Calculated properties

Within PBE0-D3(BJ)//ωB97X-D3(BJ), the gas-phase silylation reaction YCl3 + Si2H6 → Y(SiH3)Cl2 + SiH3Cl (remark: not checked against measurements; the saddle lies below the separated products) is found to have a Δ‡H at 298 K (singlet PES, referenced to separated reactants) of 87.3 kJ/mol.

polar orthorhombic (Pca21) ZrO2 with Dy on 6.25% of the cation sites and compensating vacancies on 1.56% of the O sites (stress-free, one quasi-random Zr30Dy2O63 cell, uniform polarization reversal through the tetragonal structure) was studied in HSE06 on r2SCAN+rVV10 geometries (remark: 4f levels left out), where its theoretical E_gap (at the transition state) equals 5.1 eV.

gaseous Cr(CO)4⁻ (doublet, anion of: tetracarbonylchromium) was studied in PBE0-D3(BJ)//ωB97X-D3(BJ), where its electronic energy of the S = 3/2 state relative to the S = 1/2 state equals 0.26 eV.

Within r2SCAN + Kubo-Greenwood on PBEsol geometries, a random distribution of Si on the W sublattice of W (tungsten) in Im-3m, cubic (defect-to-lattice-site ratio 3.0:100, frozen ions, orientationally averaged) (remark: not checked against measurements; spin-orbit coupling, which is left out, would probably raise it) is found to have a ρ_res of 26.3 μΩ·cm and a concentration-normalised residual resistivity of the defects of 8.8 μΩ cm per % of sites.

Within LDA, Ce-doped tetragonal HfO2 (P42/nmc) with 6.25% of the cation sites substituted (epitaxially strained to the (111) plane of the polar phase at +3% biaxial strain, in its own lowest-energy orientation, single Hf30Ce2O64 SQS) (remark: the same calculation in r2SCAN+rVV10 missed its lab check; the tetragonal cell is distorted, and is tetragonal only on average) is found to have an ε_r^S (static, mean) of 25.4, a clamped static out-of-plane κ for a fourfold axis about 55° to the film normal of 22.9, a lowest principal static dielectric constant at constant strain of 20.1, an intermediate principal static dielectric constant at constant strain of 26.9 and a maximum principal static dielectric constant, strain-clamped of 29.2.

Within r2SCAN+rVV10, wurtzite-structure AlN with 16.7% of its cation sites occupied by Gd (biaxially strained (+3%) (0001) film, single Al40Gd8N48 SQS, coherent polarization reversal through the layered hexagonal phase) (remark: this method missed its lab check; real films switch at far lower fields) is found to have an intrinsic coercive field from the maximum slope of the switching path, forward of 23.8 MV/cm and an E_c,int from the path's maximum slope, backward direction of 23.5 MV/cm.

Within ωB97M-V/SMD//B3LYP-D4, the second intermediate in the aqueous cleavage of the Si-Si bond of Si(SiH3)2(OH)-SiH3 (a cluster model of silicon) by HO2⁻ (keeping its O-O bond) (3 further explicit waters, etchant at 1 mol/L, associative path; at this point: with the bond broken and a new group on the center) is found to have an IAO charge on the central Si atom of 1.01 e and a net atomic charge of the leaving Si from IAO population analysis of -0.25 e.

an isolated neutral Cr–Sn atom pair (lowest electronic state found, classical scattering, repulsive part of the potential, Sn projectile on a stationary Cr target, lab-frame energy) was studied in scalar-relativistic r2SCAN (remark: not checked against measurements), where its nuclear stopping cross-section S_n(E) at E = 328 eV equals 633 eV Å², its nuclear stopping cross-section S_n(E) at E = 985 eV equals 1150 eV Å², its nuclear stopping cross-section S_n(E) at E = 3283 eV equals 2000 eV Å² and its nuclear stopping cross-section S_n(E) at E = 9849 eV equals 3160 eV Å².